{"formula": "CuAlGeS4", "sg": "I-4", "case": "small electron polaron", "xc": "DFT-r2SCAN", "trapping energy [eV]": 0.16, "level below conduction band [eV]": 0.77, "distortion energy [eV]": 0.61, "hopping barrier [eV]": 0.16}
{"formula": "Ge0.875Ag0.125S", "sg": "Pnma", "case": "random alloy", "xc": "r2SCAN+rVV10", "volume [Å³/atom]": 21}
{"formula": "LiTaO3", "sg": "Pnma", "case": "vacant Li site", "xc": "r2SCAN with HSE06 band edges", "remark": "further charges may be stable", "unpaired electrons (charge +1)": 0.00, "unpaired electrons (charge 0)": 1, "unpaired electrons (charge -1)": 0.00}
{"formula": "CaBi6V4O20", "sg": "P-1", "case": "vacant Ca site, in the growth limit that most favours this defect", "xc": "r2SCAN with HSE06 band edges", "formation energy with Fermi level in mid gap [eV]": 0.79}
{"formula": "wurtzite GaN", "sg": "P63mc", "case": "As on N's site next to interstitial Li", "xc": "DFT-HSE06", "binding energy (positive if they attract) (Fermi level at the valence band's top) [eV]": -0.10, "binding energy (positive if they attract) (Fermi level at mid-gap) [eV]": 0.29, "binding energy (positive if they attract) (Fermi level at the conduction band's bottom) [eV]": 0.29, "binding energy (positive if they attract) (between neutral defects) [eV]": 0.29}
{"formula": "(110)-oriented FeSi-type PtAl surface", "case": "terminated by Pt over PtAl", "xc": "DFT-r2SCAN", "work function [eV]": 4.8}
{"formula": "Sr2RhO4", "sg": "I4_1/acd", "case": "neutral vacant Sr site, Sr-rich", "xc": "DFT-r2SCAN", "defect formation energy [eV]": 7.2}
{"formula": "Mg6TiO8", "sg": "Fm-3m", "case": "Mg self-interstitial", "xc": "r2SCAN with HSE06 band edges", "remark": "further charges may be stable", "zero phonon line (hole capture at charge +1) [eV]": 3.79, "relaxation energy (hole capture at charge +1) [eV]": 0.97, "mean phonon energy (hole capture at charge +1) [meV]": 77, "lower bound on the Huang Rhys factor (hole capture at charge +1)": 12.5, "classical barrier to nonradiative capture (hole capture at charge +1) [eV]": 2.05, "emission peak if radiative (hole capture at charge +1) [eV]": 2.82}